We ran r2SCAN on TiMn2Ga4 (space group I4/mmm) and found that its mean interband ε2 from 800 to 2500 nm is 30. We ran r2SCAN on Al1 Zn4 Zr5 (space group P4/mmm, no. 123) and found that its mean interband ε2 from 800 to 2500 nm is 31. When Nb2 Ni1 V3 (space group P63/mmc, no. 194) is calculated with r2SCAN, the mean interband ε2 from 800 to 2500 nm is 55. When As1 Au1 Sc2 (space group Cmcm, no. 63) is calculated with r2SCAN, the mean interband ε2 from 800 to 2500 nm is 15. We ran r2SCAN on C2 Ga2 Mn1 Nb3 (space group P3m1, no. 156) and found that its mean interband ε2 from 800 to 2500 nm is 34. When Ge1 Ni2 Sc1 (space group Cmcm, no. 63) is calculated with r2SCAN, the mean interband ε2 from 800 to 2500 nm is 31. When Sr2Sn3Ge (space group Pmm2) is calculated with r2SCAN, the mean interband ε2 from 800 to 2500 nm is 22. When B4 Ce1 Ru4 (space group I41/acd, no. 142) is calculated with r2SCAN, the mean interband ε2 from 800 to 2500 nm is 38. When Pt2 Si3 Y3 (space group Cmcm, no. 63) is calculated with r2SCAN, the mean interband ε2 from 800 to 2500 nm is 26. When Mn2 Pt3 Sr1 (space group P6/mmm, no. 191) is calculated with r2SCAN, the mean interband ε2 from 800 to 2500 nm is 37. We ran r2SCAN on La1 P1 Rh2 (space group Cmcm, no. 63) and found that its mean interband ε2 from 800 to 2500 nm is 29. We ran r2SCAN on HfRhAu (space group P4/nmm) and found that its mean interband ε2 from 800 to 2500 nm is 26. We ran r2SCAN on Al4 Ru3 Zn1 (space group P4/mmm, no. 123) and found that its mean interband ε2 from 800 to 2500 nm is 33. When Ir1 Rh1 Zr2 (space group Cmcm, no. 63) is calculated with r2SCAN, the mean interband ε2 from 800 to 2500 nm is 34. When Hf2Ni3Zn (space group P4mm) is calculated with r2SCAN, the mean interband ε2 from 800 to 2500 nm is 17. When CuAl2-type iron distannide is calculated with r2SCAN, the mean interband ε2 from 800 to 2500 nm is 45.